First-principles data

Ca4AsPO (space group I4mm) was studied in r²SCAN (remark: signs depend on the cell's orientation), where its piezoelectric stress coefficient (e15) equals 0.00 C/m², its piezoelectric stress coefficient (e31) equals -0.05 C/m² and its piezoelectric stress coefficient (e33) equals 0.98 C/m².
orthorhombic TlAgTeO$_{3}$ (space group Iba2, no. 45) was studied in r²SCAN+rVV10 and r²SCAN (remark: signs depend on the cell's orientation), where its piezoelectric stress coefficient (e15) equals 0.03 C/m², its piezoelectric stress coefficient (e24) equals -0.04 C/m², its piezoelectric stress coefficient (e31) equals -0.24 C/m², its piezoelectric stress coefficient (e32) equals -0.01 C/m² and its piezoelectric stress coefficient (e33) equals -1.02 C/m².
Within r²SCAN+rVV10 and r²SCAN, monoclinic CdSbP (space group C2, no. 5) (remark: signs depend on the cell's orientation) is found to have a piezoelectric stress coefficient (e34) of 0.01 C/m² and a piezoelectric stress coefficient (e36) of -0.13 C/m².
triclinic hafnium zirconium oxide Hf$_{7}$ZrO$_{16}$ (space group P1, no. 1) was studied in r²SCAN (remark: signs depend on the cell's orientation), where its piezoelectric stress coefficient (e31) equals 0.01 C/m², its piezoelectric stress coefficient (e32) equals 0.03 C/m², its piezoelectric stress coefficient (e33) equals 0.01 C/m², its piezoelectric stress coefficient (e34) equals 0.21 C/m², its piezoelectric stress coefficient (e35) equals -0.20 C/m² and its piezoelectric stress coefficient (e36) equals -0.01 C/m².
Within r²SCAN+rVV10 and r²SCAN, ZnInGaTeS3 (space group P1) (remark: signs depend on the cell's orientation) is found to have a piezoelectric stress coefficient (e21) of 0.07 C/m², a piezoelectric stress coefficient (e22) of 0.06 C/m², a piezoelectric stress coefficient (e23) of 0.06 C/m², a piezoelectric stress coefficient (e24) of -0.10 C/m², a piezoelectric stress coefficient (e25) of -0.17 C/m² and a piezoelectric stress coefficient (e26) of 0.03 C/m².
rhombohedral calcium bismuth oxide CaBiO$_{3}$ (space group R3, no. 146) was studied in r²SCAN (remark: signs depend on the cell's orientation), where its piezoelectric stress coefficient (e11) equals -0.09 C/m², its piezoelectric stress coefficient (e14) equals -0.23 C/m², its piezoelectric stress coefficient (e15) equals 0.71 C/m², its piezoelectric stress coefficient (e22) equals 0.09 C/m², its piezoelectric stress coefficient (e31) equals 0.08 C/m² and its piezoelectric stress coefficient (e33) equals 1.78 C/m².
cubic LaNiBi intermetallic (space group F$\bar{4}$3m, no. 216) was studied in r²SCAN (remark: signs depend on the cell's orientation), where its piezoelectric stress coefficient (e14) equals 0.26 C/m².
CoSi3P3 (space group P21) was studied in r²SCAN (remark: signs depend on the cell's orientation), where its piezoelectric stress coefficient (e14) equals -0.04 C/m², its piezoelectric stress coefficient (e16) equals -0.02 C/m², its piezoelectric stress coefficient (e21) equals 0.05 C/m², its piezoelectric stress coefficient (e22) equals -0.04 C/m², its piezoelectric stress coefficient (e23) equals 0.05 C/m² and its piezoelectric stress coefficient (e25) equals 0.02 C/m².
Within r²SCAN+rVV10 and PBEsol+U, tetragonal magnesium manganese telluride MgMn$_{3}$Te$_{4}$ (space group P$\bar{4}$m2, no. 115) (remark: signs depend on the cell's orientation) is found to have a piezoelectric stress coefficient (e15) of -0.08 C/m² and a piezoelectric stress coefficient (e31) of -0.04 C/m².
Within r²SCAN, tetragonal CaZr(AsO$_{4}$)$_{2}$ (space group I$\bar{4}$m2, no. 119) (remark: signs depend on the cell's orientation) is found to have a piezoelectric stress coefficient (e15) of 0.46 C/m² and a piezoelectric stress coefficient (e31) of 0.18 C/m².
triclinic copper zinc indium sulfide CuZn$_{3}$InS$_{5}$ (space group P1, no. 1) was studied in r²SCAN (remark: signs depend on the cell's orientation), where its piezoelectric stress coefficient (e11) equals 0.24 C/m², its piezoelectric stress coefficient (e12) equals -0.18 C/m², its piezoelectric stress coefficient (e13) equals -0.17 C/m², its piezoelectric stress coefficient (e14) equals 0.00 C/m², its piezoelectric stress coefficient (e15) equals 0.01 C/m² and its piezoelectric stress coefficient (e16) equals 0.00 C/m².
Ca2Nb2O7 (space group P21) was studied in r²SCAN (remark: signs depend on the cell's orientation), where its piezoelectric stress coefficient (e34) equals -0.39 C/m² and its piezoelectric stress coefficient (e36) equals -0.08 C/m².